[MS0] Ru3PtPd2Si3 in Pm, neutral Ru vacancy (next to 3 Pd, 2 Pt, 3 Ru and 5 Si), 36-atom cell, from the pure elements (remark: doubtful: it includes the strain energy of another functional's geometry): defect formation energy = 0.7 eV